Computed values

| Formula | Symmetry | Case | Functional | Remark | Result |
|---|---|---|---|---|---|
| La2N | P4/mmm, No. 123 | - | SevenNet-0 (machine-learned potential) | - | lowest Γ-point phonon frequency excluding acoustic modes (imaginary reported as negative) 59.82 1/cm |
| CoSi | Pnma | -0.5% uniaxial strain along [010] | GFN1-xTB (tight binding) | doubtful: it relaxed to a cell whose proportions differ from the given one's by over 8% | volume 12.5 Å³/atom |